Simulation summary

Calculations on LaLi<sub>3</sub>As<sub>2</sub>(10-10) surface in P-3m1, no. 164 (14.9 Å thin film) with vdW-DF2 yield an ionization potential of 4.31 eV. With DFT-HSE06, we obtain for ordered Mg<sub>0.2</sub>Zn<sub>0.8</sub>Se(1 0 0) surface in I-4, no. 82 (13.5 Å thin film) an ionization potential of 6.33 eV. With DFT-r2SCAN, we obtain for SnGaBaSb<sub>3</sub>(0 1 0) surface in P2<sub>1</sub>/m, no. 11 (9.0 Å thin film) an ionization potential of 4.03 eV. With DFT-HSE06, we obtain for the (10-10) surface of HgPo in P3121 (13.3 Å film) an ionization potential of 4.65 eV. With DFT-HSE06, we obtain for the (110) surface of B4CO4 in I-4 (8.1 Å film) an ionization potential of 7.94 eV. With r2SCAN+SOC, we obtain for SnCs<sub>2</sub>Cl<sub>6</sub>(10-10) surface in P-3m1, no. 164 (6.2 Å thin film) an ionization potential of 6.50 eV. Calculations on ordered Sn<sub>0.25</sub>Ge<sub>0.75</sub>Se<sub>0.75</sub>Te<sub>0.25</sub>(11-20) surface in R3m, no. 160 (6.1 Å thin film) with DFT (LDA) yield an ionization potential of 5.20 eV. Calculations on orthorhombic perovskite ZrCaO<sub>3</sub>(0 0 1) surface (11.1 Å thin film) with DFT-r2SCAN yield an ionization potential of 6.13 eV. With WC, we obtain for antifluorite Mg<sub>2</sub>C(1 1 1) surface (9.4 Å thin film) an ionization potential of 3.00 eV. Calculations on the (100) surface of MgCd4S3Te2 in I-4m2 (8.6 Å film) with DFT-r2SCAN yield an ionization potential of 5.69 eV. Calculations on ZnAuLaAs<sub>2</sub>(11-20) surface in P3m1, no. 156 (4.3 Å thin film) with vdW-DF3-opt1 yield an ionization potential of 4.24 eV. With HSE06+D3, we obtain for a sheet of NbTeSeI<sub>2</sub> in C2/m, no. 12 (2-layer) an ionization potential of 5.34 eV. With DFT (LDA), we obtain for a sheet of ordered Hf<sub>0.8</sub>Zr<sub>0.2</sub>Se<sub>2</sub> in C2/m, no. 12 (1L nanosheet) an ionization potential of 5.75 eV. Calculations on a sheet of PbSnS2 in P21/c (1 layer) with r2SCAN+rVV10 yield an ionization potential of 4.71 eV. Calculations on a (110) film of PbZrF6 (about 9 Å thick, with H for the outermost F) with DFT (LDA) yield an ionization potential of 6.03 eV. With HSE03, we obtain for MgCs<sub>2</sub>I<sub>4</sub>(1 0 0) surface in I4/mmm, no. 139 (8.7 Å thin film) an ionization potential of 5.47 eV. With DFT-r2SCAN, we obtain for VNaCs<sub>2</sub>O<sub>4</sub>(0 1 0) surface in P2<sub>1</sub>/m, no. 11 (15.3 Å thin film) an ionization potential of 5.36 eV. Calculations on α-UO<sub>3</sub>(10-10) surface in P-3m1, no. 164 (13.0 Å thin film) with DFT-HSE06 yield an ionization potential of 8.36 eV. Calculations on HgCdOSe(1 0 0) surface in Pca2<sub>1</sub>, no. 29 (16.7 Å thin film) with HSE12s+SOC (remark: doubtful: this k-mesh is coarse for a metal) yield an ionization potential of 5.77 eV. With DFT-r2SCAN, we obtain for HfCu<sub>2</sub>S<sub>2</sub>Se(1 0 0) surface in C2/m, no. 12 (9.2 Å thin film) an ionization potential of 4.90 eV. Calculations on a (10-11) film of HfRb<sub>2</sub>Cl<sub>6</sub> (~12 Å thick ({111} of the parent cubic lattice), outermost Rb replaced by Tl) with DFT-PBEsol yield an ionization potential of 7.42 eV. With rVV10, we obtain for a sheet of Al<sub>2</sub>Se<sub>5</sub> in C2/m, no. 12 (2-layer) an ionization potential of 5.45 eV. Calculations on TaMg<sub>2</sub>N<sub>3</sub>(0 1 0) surface in C2/m, no. 12 (13.9 Å thin film) with DFT-HSE06 yield an ionization potential of 5.05 eV. Calculations on MgSbSe<sub>2</sub>Br(1 0 0) surface in C2/m, no. 12 (13.0 Å thin film) with DFT-r2SCAN yield an ionization potential of 5.62 eV.